TiAl3 (I4/mmm), Ir on Al's site, the lowest of the inequivalent sites
functional: optB86b-vdW on r²SCAN geometries
remark: not checked against measurements
solution energy (against bulk Ir and bulk Al): -0.35 eV

MoSi₂ (I4/mmm, #139), silicon-site titanium (Ti_Si), rich limits set by the pure elements or spontaneous vacancies, ignoring other compounds
functional: RPBE on r²SCAN geometries
remark: not checked against measurements; may not be converged with the cell's size
solution energy (Mo-rich, Ti from bulk Ti): 0.20 eV
solution energy (Si-rich, Ti from bulk Ti): 0.89 eV

OSG network (SiCOH) of composition Si₂₇C₁₈O₄₅H₅₄ with 1.5 silicon atoms per CH3 group, one CO molecule, at one cell's lowest site, centred 2.51 Å from the nearest atom of the undisturbed glass, closest contact O to H 2.55 Å
functional: rev-vdW-DF2 on r²SCAN+rVV10 geometries
remark: not checked against measurements; the glass is a bond-switching model
solution energy (from the free gas, negative if bound): -0.16 eV

AlTi (P4/mmm, #123), nitrogen trapped by the titanium vacancy, N next to 2 Al and 3 Ti, including the vacancy's formation, N taken from N2 gas, removed Ti referred to the pure element
functional: r²SCAN+rVV10 on rescaled r²SCAN geometries
remark: not checked against measurements; run without spin, though r2SCAN would give the crystal moments; a site further from the vacancy may bind it more
solution energy (without zero-point energy): -0.33 eV
solution energy (with zero-point energy from r2SCAN): -0.31 eV

interstitial Cd in fluorinated silica glass (SiOF) containing 7% F, charge +1, Fermi level at mid-gap, mean over cells' lowest sites
functional: DD-PBE0 on r²SCAN geometries
remark: not checked against measurements; the glass is a bond-switching model
solution energy (against a free Cd atom): 0.07 eV

a-Si₄O₅N₂, one Ne atom, at one cell's lowest site, centred 3.2 Å from the nearest atom of the undisturbed glass, closest contact Ne to O 3.20 Å
functional: PBE0-D3(BJ) on r²SCAN+rVV10 geometries
remark: not checked against measurements; a learned potential made the glass
solution energy (from the free gas, negative if bound): -0.10 eV

AlRu (Pm-3m, #221), boron trapped by the aluminum vacancy, B next to 8 Ru and 6 Al, including the vacancy's formation, B taken from α-rhombohedral B, removed Al referred to the pure element
functional: RPBE on rescaled r²SCAN geometries
remark: not checked against measurements
solution energy (without zero-point energy): 2.05 eV

hydrogenated amorphous silicon carbonitride (SiCN:H) with 21% H (modelled as Si46N32C26H28), one Cl2 molecule, at one cell's lowest site, centred 1.98 Å from the nearest atom of the undisturbed glass, closest contact Cl to H 2.28 Å
functional: rev-vdW-DF2 on r²SCAN+rVV10 geometries
remark: not checked against measurements; the glass is a bond-switching model; for the intact gas, which may also react with the glass
solution energy (from the free gas, negative if bound): -0.53 eV

ZrN (Fm-3m), interstitial Cl, most stable site, Cl takes a site of N and pushes that atom out, Cl next to 4 N and 6 Zr, host N displaced off the lattice sites, Cl taken from HCl with release of H2
functional: r²SCAN+rVV10 on rescaled r²SCAN geometries
remark: not checked against measurements; the small cell strains the interstitial, raising its energy
solution energy (without zero-point energy): 7.25 eV
solution energy (with zero-point energy from r2SCAN): 7.26 eV

WC (P-6m2, #187), oxygen trapped by the carbon vacancy, O next to 6 W and 8 C, including the vacancy's formation, O taken from O2 gas, removed C referred to the pure element
functional: r2SCAN
remark: not checked against measurements
solution energy (without zero-point energy): -2.11 eV
solution energy (with zero-point energy): -2.08 eV

TiC (Fm-3m, #225), titanium-site zinc (Zn_Ti), rich limits set by the pure elements or spontaneous vacancies, ignoring other compounds
functional: optB86b-vdW on r²SCAN geometries
remark: not checked against measurements
solution energy (Ti-rich, Zn from bulk Zn): 5.26 eV
solution energy (C-rich, Zn from bulk Zn): 4.40 eV

Bi atom dissolved interstitially in amorphous Al₂O₃, charge +3, Fermi level at mid-gap, mean over cells' lowest sites
functional: DD-PBE0 on r²SCAN geometries
remark: not checked against measurements; a learned potential made the glass; the glass settled further in some cells
solution energy (against a free Bi atom): 0.22 eV

TiN (Fm-3m, #225), sulfur trapped by the titanium vacancy, S next to 2 N, including the vacancy's formation, S taken from H2S with release of H2, removed Ti referred to the pure element
functional: RPBE on rescaled r²SCAN geometries
remark: not checked against measurements
solution energy (without zero-point energy): 8.15 eV
solution energy (with zero-point energy from r2SCAN): 8.09 eV

Ru atom dissolved interstitially in amorphous Y₂Si₂O₇, charge +2, Fermi level at mid-gap, mean over cells' lowest sites
functional: DD-PBE0 on r²SCAN geometries
remark: not checked against measurements; a learned potential made the glass
solution energy (against a free Ru atom): -3.14 eV

Rh atom dissolved interstitially in amorphous Cu₅₀Ta₅₀, relaxed from the largest voids, mean over sites
functional: PBEsol on r²SCAN geometries
remark: not checked against measurements; a learned potential made the glass
solution energy (against bulk Rh): -0.37 eV
solution energy at the easiest hop's saddle (against bulk Rh): 0.87 eV

an extra Be atom in hydrogenated amorphous silicon carbonitride (SiCN:H) with 39% H, charge +2, Fermi level at mid-gap, mean over cells' lowest sites
functional: DD-PBE0 on r²SCAN geometries
remark: not checked against measurements; the glass is a bond-switching model; the glass settled further in some cells
solution energy (against a free Be atom): -2.18 eV

amorphous SiO2 of low density, one CO2 molecule, at one cell's lowest site, centred 3 Å from the nearest atom of the undisturbed glass, closest contact C to O 3.01 Å
functional: PBE0-D3(BJ) on r²SCAN+rVV10 geometries
remark: not checked against measurements; the glass is a bond-switching model
solution energy (from the free gas, negative if bound): -0.39 eV

NiSi (Pnma, #62), nickel-site gallium (Ga_Ni), rich limits set by the pure elements or spontaneous vacancies, ignoring other compounds
functional: optB86b-vdW on r²SCAN geometries
remark: not checked against measurements
solution energy (Ni-rich, Ga from bulk Ga): 2.68 eV
solution energy (Si-rich, Ga from bulk Ga): 1.70 eV

extra Cu atom in densified amorphous SiO₂, charge 0, mean over cells' lowest sites
functional: PBEsol on r²SCAN geometries
remark: not checked against measurements; the glass is a bond-switching model
solution energy (against bulk Cu): 3.43 eV
solution energy (against a free Cu atom): -0.65 eV

Ti₂CN (I4₁/amd, #141), silicon at an interstitial site (Siᵢ), an ordered alloy
functional: RPBE on r²SCAN geometries
remark: not checked against measurements
solution energy (against bulk Si): 6.54 eV

WSi₂ (I4/mmm, #139), silicon-site aluminum (Al_Si)
functional: optB86b-vdW on r²SCAN geometries
remark: not checked against measurements; may not be converged with the cell's size
solution energy (against bulk Al and bulk Si): -0.08 eV

AlOs (Pm-3m, #221), carbon trapped by the osmium vacancy, C next to 2 Al and 3 Os, including the vacancy's formation, C taken from CH4 with release of H2, removed Os referred to the pure element
functional: RPBE on rescaled r²SCAN geometries
remark: not checked against measurements
solution energy (without zero-point energy): 4.03 eV
solution energy (with zero-point energy from r2SCAN): 3.52 eV

amorphous silicon nitride with 20 at.% incorporated H (SiN:H, simulated as Si₄₄N₆₂H₂₆), one CH4 molecule, at one cell's lowest site, centred 2.1 Å from the nearest atom of the undisturbed glass, closest contact H to H 1.76 Å
functional: r²SCAN on r²SCAN+rVV10 geometries
remark: not checked against measurements; the glass is a bond-switching model
solution energy (from the free gas, negative if bound): 0.62 eV

borosilicate glass (4 B : 15 Si) with a single Zn interstitial, charge +2, Fermi level at mid-gap, mean over cells' lowest sites
functional: r2SCAN
remark: not checked against measurements; the glass is a bond-switching model
solution energy (against bulk Zn): 3.21 eV
solution energy (against a free Zn atom): 1.73 eV

Ca atom dissolved interstitially in amorphous Si₄O₅N₂, charge +1, Fermi level at mid-gap, mean over cells' lowest sites
functional: r²SCAN+rVV10 on r²SCAN geometries
remark: not checked against measurements; a learned potential made the glass
solution energy (against bulk Ca): -1.99 eV
solution energy (against a free Ca atom): -4.23 eV

TiRu (Pm-3m, #221), ruthenium-site molybdenum (Mo_Ru), rich limits set by the pure elements or spontaneous vacancies, ignoring other compounds
functional: RPBE on r²SCAN geometries
remark: not checked against measurements
solution energy (Ru-rich, Mo from bulk Mo): 0.94 eV
solution energy (Ti-rich, Mo from bulk Mo): -0.54 eV

AlIr (Pm-3m, #221), oxygen trapped by the aluminum vacancy, O next to 4 Al and 1 Ir, one Ir atom moved from its own site to a site of Al, including the vacancy's formation, O taken from H2O with release of H2, removed Al referred to the pure element
functional: RPBE on rescaled r²SCAN geometries
remark: not checked against measurements; the real crystal is probably full of vacancies, unlike this ideal one
solution energy (without zero-point energy): 4.28 eV
solution energy (with zero-point energy from r2SCAN): 4.06 eV

V2N (P-31m), H trapped at a vacancy of N, the lowest of the inequivalent N sites, H next to 6 V, including the vacancy's formation, H taken from H2 gas, removed N referred to the pure element
functional: RPBE on rescaled r²SCAN geometries
remark: not checked against measurements
solution energy (without zero-point energy): 2.37 eV
solution energy (with zero-point energy from r2SCAN): 2.42 eV

phosphosilicate glass (PSG) with P:Si = 1:8 (Si₃₂P₄O₇₄ model), one Ne atom, at one cell's lowest site, centred 2.96 Å from the nearest atom of the undisturbed glass, closest contact Ne to O 2.97 Å
functional: r²SCAN on r²SCAN+rVV10 geometries
remark: not checked against measurements; the glass is a bond-switching model
solution energy (from the free gas, negative if bound): -0.06 eV

MoC (P-6m2, #187), molybdenum-site copper (Cu_Mo), rich limits set by the pure elements or spontaneous vacancies, ignoring other compounds
functional: optB86b-vdW on r²SCAN geometries
remark: not checked against measurements
solution energy (Mo-rich, Cu from bulk Cu): 4.10 eV
solution energy (C-rich, Cu from bulk Cu): 3.65 eV

Zr (P6₃/mmc, #194), vacancy-trapped oxygen, O next to 5 Zr, including the vacancy's formation, O taken from O2 gas
functional: PBEsol on rescaled r²SCAN geometries
remark: not checked against measurements; a site further from the vacancy may bind it more
solution energy (without zero-point energy): -3.56 eV
solution energy (with zero-point energy from r2SCAN): -3.54 eV

an extra Tl atom in amorphous SiO2, charge +1, Fermi level at mid-gap, mean over cells' lowest sites
functional: DD-PBE0 on r²SCAN geometries
remark: not checked against measurements; a learned potential made the glass
solution energy (against a free Tl atom): -2.53 eV